{"formula": "Si0.5Ge0.5(100)(2×1) with one Cl per dimer atom", "case": "etch step (*Si)GeCl3 + HCl(g) → *SiH + GeCl4(g) (HCl breaking the last Ge-Si back bond; once the site has reacted with 2 Cl2), reactant-state bonds at one Ge centre: r(Ge–Cl) = 2.17/2.17/2.17 Å, r(Ge–Si) = 2.52 Å, cell area = 1.22 nm²", "xc": "r2SCAN+rVV10", "remark": "includes the strain of a crowded layer; one random arrangement of the alloy; the saddle covers only a later part of the step", "germanium-chlorine distance in the transition-state geometry, for the bond that forms [angstrom]": 2.84, "silicon-hydrogen distance in the transition-state geometry, for the bond that forms [angstrom]": 2.32, "Cl-H separation at the saddle point (bond broken in the reaction) [angstrom]": 1.36, "Ge-Si separation at the saddle point (bond broken in the reaction) [angstrom]": 6.47, "ω_imag at the TS, lower bound on its absolute value [cm^-1]": 44}
{"formula": "Si(111), with one H on each top Si atom", "case": "etch step (*Si)GeH2F + HCl(g) → *SiH + GeH2ClF(g) (HCl breaking the last Ge-Si back bond), 1.15 nm² cell", "xc": "r2SCAN+rVV10", "Ge-Cl distance at the transition state (a bond that the reaction forms) [Å]": 2.61, "Si-H distance at the transition state (a bond that the reaction forms) [Å]": 1.79, "scissile Cl–H bond length in the transition structure [angstrom]": 1.81, "scissile Ge–Si bond length in the transition structure [angstrom]": 2.69, "lower bound on the wavenumber of the unstable (imaginary) mode at the TS [cm^-1]": 726}
{"formula": "Ge(100)-(2×1), with one H on each dimer atom", "case": "etch step (*Ge)2(*GeH)GeH + HCl(g) → (*Ge)(*GeH)GeHCl + *GeH (HCl breaking the Ge-Ge back bond), 1.28 nm² cell", "xc": "r2SCAN+rVV10", "Ge-Cl distance at the transition state (a bond that the reaction forms) [Å]": 3.04, "Ge-H distance at the transition state (a bond that the reaction forms) [Å]": 1.74, "scissile Cl–H bond length in the transition structure [angstrom]": 1.99, "TS bond distance of the Ge–Ge bond cleaved in the reaction [angstrom]": 2.92, "lower bound on the wavenumber of the unstable (imaginary) mode at the TS [cm^-1]": 337}